compound, case, method, remark, result
gaseous GeMe3(OH), name: hydroxytrimethylgermane, G0W0@ωB97X-D3(BJ)//ωB97X-D3(BJ), -, "electron binding energy of occupied level 7, numbered downward from the highest with degenerate levels taken together 14.5 eV; electron binding energy of occupied level 8, numbered downward from the highest with degenerate levels taken together 15.2 eV; electron binding energy of occupied level 9, numbered downward from the highest with degenerate levels taken together 17.4 eV"
gaseous CoF(CO)3, name: tricarbonylfluorocobalt, G0W0@ωB97X-D3(BJ)//ωB97X-D3(BJ), not checked against measurements; a ground state's spin is unsure, "electron binding energy of occupied level 7, numbered downward from the highest with degenerate levels taken together 13.1 eV; electron binding energy of occupied level 8, numbered downward from the highest with degenerate levels taken together 13.5 eV; electron binding energy of occupied level 9, numbered downward from the highest with degenerate levels taken together 15.5 eV; electron binding energy of occupied level 10, numbered downward from the highest with degenerate levels taken together 15.9 eV; electron binding energy of occupied level 11, numbered downward from the highest with degenerate levels taken together 17.1 eV; electron binding energy of occupied level 12, numbered downward from the highest with degenerate levels taken together 17.4 eV"
gaseous MoMeF2, name: difluoro(methyl)molybdenum, G0W0@ωB97X-D3(BJ)//ωB97X-D3(BJ), not checked against measurements, "electron binding energy of occupied level 7, numbered downward from the highest with degenerate levels taken together 14.4 eV; electron binding energy of occupied level 8, numbered downward from the highest with degenerate levels taken together 14.5 eV; electron binding energy of occupied level 9, numbered downward from the highest with degenerate levels taken together 14.6 eV; electron binding energy of occupied level 10, numbered downward from the highest with degenerate levels taken together 14.7 eV; electron binding energy of occupied level 11, numbered downward from the highest with degenerate levels taken together 14.8 eV; electron binding energy of occupied level 12, numbered downward from the highest with degenerate levels taken together 15.0 eV"
gaseous SeH, name: selenium monohydride, G0W0@ωB97X-D3(BJ)//ωB97X-D3(BJ), not checked against measurements, "electron binding energy of occupied level 7, numbered downward from the highest with degenerate levels taken together 23.2 eV"
gaseous LaH(OMe)2, name: hydridodimethoxolanthanum, G0W0@ωB97X-D3(BJ)//ωB97X-D3(BJ), not checked against measurements, "electron binding energy of occupied level 7, numbered downward from the highest with degenerate levels taken together 20.9 eV; electron binding energy of occupied level 8, numbered downward from the highest with degenerate levels taken together 21.2 eV; electron binding energy of occupied level 9, numbered downward from the highest with degenerate levels taken together 25.1 eV; electron binding energy of occupied level 10, numbered downward from the highest with degenerate levels taken together 25.2 eV; electron binding energy of occupied level 11, numbered downward from the highest with degenerate levels taken together 25.6 eV; electron binding energy of occupied level 12, numbered downward from the highest with degenerate levels taken together 29.8 eV"
gaseous Ga(SiH3)2, name: bis(silyl)gallium, G0W0@ωB97X-D3(BJ)//ωB97X-D3(BJ), not checked against measurements, "electron binding energy of occupied level 7, numbered downward from the highest with degenerate levels taken together 17.7 eV; electron binding energy of occupied level 8, numbered downward from the highest with degenerate levels taken together 18.0 eV; electron binding energy of occupied level 9, numbered downward from the highest with degenerate levels taken together 26.1 eV"
gaseous Pt(MeCp)HMe2, name: hydridodimethyl(methylcyclopentadienyl)platinum, G0W0@ωB97X-D3(BJ)//ωB97X-D3(BJ), not checked against measurements, "electron binding energy of occupied level 7, numbered downward from the highest with degenerate levels taken together 12.5 eV; electron binding energy of occupied level 8, numbered downward from the highest with degenerate levels taken together 12.7 eV; electron binding energy of occupied level 9, numbered downward from the highest with degenerate levels taken together 13.2 eV; electron binding energy of occupied level 10, numbered downward from the highest with degenerate levels taken together 13.8 eV; electron binding energy of occupied level 11, numbered downward from the highest with degenerate levels taken together 13.9 eV; electron binding energy of occupied level 12, numbered downward from the highest with degenerate levels taken together 14.1 eV"
gaseous CH2FI, name: fluoroiodomethane, G0W0@ωB97X-D3(BJ)//ωB97X-D3(BJ), not checked against measurements, "electron binding energy of occupied level 7, numbered downward from the highest with degenerate levels taken together 21.0 eV; electron binding energy of occupied level 8, numbered downward from the highest with degenerate levels taken together 24.1 eV; electron binding energy of occupied level 9, numbered downward from the highest with degenerate levels taken together 38.2 eV"
gaseous AlH(tBu), name: (tert-butyl)hydridoaluminium, G0W0@ωB97X-D3(BJ)//ωB97X-D3(BJ), not checked against measurements, "electron binding energy of occupied level 7, numbered downward from the highest with degenerate levels taken together 13.2 eV; electron binding energy of occupied level 8, numbered downward from the highest with degenerate levels taken together 13.7 eV; electron binding energy of occupied level 9, numbered downward from the highest with degenerate levels taken together 15.1 eV; electron binding energy of occupied level 10, numbered downward from the highest with degenerate levels taken together 15.7 eV; electron binding energy of occupied level 11, numbered downward from the highest with degenerate levels taken together 18.0 eV; electron binding energy of occupied level 12, numbered downward from the highest with degenerate levels taken together 22.3 eV"
gaseous BBr3(py), name: tribromo(pyridine)boron, G0W0@ωB97X-D3(BJ)//ωB97X-D3(BJ), -, "electron binding energy of occupied level 7, numbered downward from the highest with degenerate levels taken together 12.4 eV; electron binding energy of occupied level 8, numbered downward from the highest with degenerate levels taken together 12.8 eV; electron binding energy of occupied level 9, numbered downward from the highest with degenerate levels taken together 13.5 eV; electron binding energy of occupied level 10, numbered downward from the highest with degenerate levels taken together 14.5 eV; electron binding energy of occupied level 11, numbered downward from the highest with degenerate levels taken together 14.9 eV; electron binding energy of occupied level 12, numbered downward from the highest with degenerate levels taken together 15.6 eV"
gaseous Mo(CO)3(PH3), name: tricarbonyl(phosphine)molybdenum, G0W0@ωB97X-D3(BJ)//ωB97X-D3(BJ), not checked against measurements, "electron binding energy of occupied level 7, numbered downward from the highest with degenerate levels taken together 14.3 eV; electron binding energy of occupied level 8, numbered downward from the highest with degenerate levels taken together 14.6 eV; electron binding energy of occupied level 9, numbered downward from the highest with degenerate levels taken together 14.7 eV; electron binding energy of occupied level 10, numbered downward from the highest with degenerate levels taken together 15.1 eV; electron binding energy of occupied level 11, numbered downward from the highest with degenerate levels taken together 17.6 eV; electron binding energy of occupied level 12, numbered downward from the highest with degenerate levels taken together 18.1 eV"
gaseous NbO2F, name: fluorodioxoniobium, G0W0@ωB97X-D3(BJ)//ωB97X-D3(BJ), not checked against measurements, "electron binding energy of occupied level 7, numbered downward from the highest with degenerate levels taken together 15.3 eV; electron binding energy of occupied level 8, numbered downward from the highest with degenerate levels taken together 15.9 eV; electron binding energy of occupied level 9, numbered downward from the highest with degenerate levels taken together 27.5 eV; electron binding energy of occupied level 10, numbered downward from the highest with degenerate levels taken together 35.7 eV"
gaseous ZrCl3(NHMe), name: trichloro(methylamido)zirconium, G0W0@ωB97X-D3(BJ)//ωB97X-D3(BJ), not checked against measurements, "electron binding energy of occupied level 7, numbered downward from the highest with degenerate levels taken together 13.3 eV; electron binding energy of occupied level 8, numbered downward from the highest with degenerate levels taken together 15.1 eV; electron binding energy of occupied level 9, numbered downward from the highest with degenerate levels taken together 15.7 eV; electron binding energy of occupied level 10, numbered downward from the highest with degenerate levels taken together 17.0 eV; electron binding energy of occupied level 11, numbered downward from the highest with degenerate levels taken together 22.3 eV; electron binding energy of occupied level 12, numbered downward from the highest with degenerate levels taken together 24.3 eV"
gaseous PtBr(CO), name: bromo(carbonyl)platinum, G0W0@ωB97X-D3(BJ)//ωB97X-D3(BJ), not checked against measurements, "electron binding energy of occupied level 7, numbered downward from the highest with degenerate levels taken together 12.2 eV; electron binding energy of occupied level 8, numbered downward from the highest with degenerate levels taken together 17.2 eV; electron binding energy of occupied level 9, numbered downward from the highest with degenerate levels taken together 17.8 eV; electron binding energy of occupied level 10, numbered downward from the highest with degenerate levels taken together 20.3 eV; electron binding energy of occupied level 11, numbered downward from the highest with degenerate levels taken together 23.1 eV; electron binding energy of occupied level 12, numbered downward from the highest with degenerate levels taken together 36.1 eV"
gaseous Si(SiH3)F2, name: difluoro(silyl)silicon, G0W0@ωB97X-D3(BJ)//ωB97X-D3(BJ), not checked against measurements, "electron binding energy of occupied level 7, numbered downward from the highest with degenerate levels taken together 15.9 eV; electron binding energy of occupied level 8, numbered downward from the highest with degenerate levels taken together 16.5 eV; electron binding energy of occupied level 9, numbered downward from the highest with degenerate levels taken together 16.7 eV; electron binding energy of occupied level 10, numbered downward from the highest with degenerate levels taken together 17.5 eV; electron binding energy of occupied level 11, numbered downward from the highest with degenerate levels taken together 18.6 eV; electron binding energy of occupied level 12, numbered downward from the highest with degenerate levels taken together 19.4 eV"
gaseous Ir(SiH3)(CO)3, name: tricarbonyl(silyl)iridium, G0W0@ωB97X-D3(BJ)//ωB97X-D3(BJ), not checked against measurements, "electron binding energy of occupied level 7, numbered downward from the highest with degenerate levels taken together 12.2 eV; electron binding energy of occupied level 8, numbered downward from the highest with degenerate levels taken together 15.3 eV; electron binding energy of occupied level 9, numbered downward from the highest with degenerate levels taken together 16.3 eV; electron binding energy of occupied level 10, numbered downward from the highest with degenerate levels taken together 16.5 eV; electron binding energy of occupied level 11, numbered downward from the highest with degenerate levels taken together 16.9 eV; electron binding energy of occupied level 12, numbered downward from the highest with degenerate levels taken together 17.4 eV"